An O atom (bonded to 1 In, 1 Ga and 2 Zn; 3.75 Å from the defect) at interstitial H (charge -1; as a hydroxyl; nearest metals Zn at 2.4 Å, Ga at 2.4 Å, Zn at 2.5 Å, In at 2.7 Å and In at 2.8 Å) in amorphous-phase InGaZnO₄ was studied in r2SCAN meta-GGA (remark: such values missed their lab check; a learned potential made the glass; metals trap two of the electrons, and in HSE06 such forms are almost never as stable as charge +1), where its quadrupole coupling C_Q of ¹⁷O equals -2.99 MHz and its field-gradient asymmetry η equals 0.74.